With r2SCAN, we obtain for Na2MoO4 in #227 a shear modulus of 33.5 GPa, a Young's modulus of 84.6 GPa, a Poisson ratio of 0.26, a density of 3.67 g/cm³, a hydrostatic bulk modulus of 59.9 GPa and a universal anisotropy index of 0.09. As measured, it has a density of 3.6 g/cm³ (cubic, H1_1 type).
Calculations on Ba3Ta2MoO9 in P-3m1 with r2SCAN+U yield a shear modulus of 97.8 GPa, a Young's modulus of 247 GPa, a Poisson ratio of 0.27, a density of 8.09 g/cm³, a hydrostatic bulk modulus of 176 GPa and a universal anisotropy index of 0.20.
With r2SCAN, we obtain for Y6IrO12 in R-3 a shear modulus of 71.6 GPa, a Young's modulus of 186 GPa, a Poisson ratio of 0.30, a density of 5.95 g/cm³, a hydrostatic bulk modulus of 155 GPa and a universal anisotropy index of 0.10.
Calculations on MnFe3 in #194 with r2SCAN yield a shear modulus of 51.7 GPa, a Young's modulus of 138 GPa, a Poisson ratio of 0.34, a density of 7.72 g/cm³, a hydrostatic bulk modulus of 141 GPa and a universal anisotropy index of 1.0.
With r2SCAN, we obtain for Ti6FeIr in I4/mmm a shear modulus of 57.9 GPa, a Young's modulus of 151 GPa, a Poisson ratio of 0.31, a density of 7.10 g/cm³, a hydrostatic bulk modulus of 131 GPa and a universal anisotropy index of 0.65.
With r2SCAN, we obtain for CoNi2Cu in #166 a shear modulus of 89.4 GPa, a Young's modulus of 234 GPa, a Poisson ratio of 0.31, a density of 9.24 g/cm³, a hydrostatic bulk modulus of 205 GPa and a universal anisotropy index of 1.5.
Calculations on MnPO3F·2H2O in #2 with r2SCAN+U+rVV10 yield a shear modulus of 22.8 GPa, a Young's modulus of 58.6 GPa, a Poisson ratio of 0.29, a density of 2.83 g/cm³, a hydrostatic bulk modulus of 40.8 GPa and a universal anisotropy index of 1.0.
Calculations on Sc4Pt3In in P4/mmm with r2SCAN yield a shear modulus of 42.0 GPa, a Young's modulus of 113 GPa, a Poisson ratio of 0.35, a density of 9.75 g/cm³, a hydrostatic bulk modulus of 126 GPa and a universal anisotropy index of 0.90.